[LAK ΔSCF on r2SCAN geometries] amorphous phase of InGaZnO₄ (270 K/ps quench), O atom (neighbours In at 2.03 Å (which has 5 O), In at 2.15 Å (5 O), In at 2.28 Å (6 O)), defect-free, quenched sample 8 (remark: not checked against measurements; a learned potential made the glass): XPS chemical shift ΔEb of the O 1s level relative to its mean in the defect-free film = -0.19 eV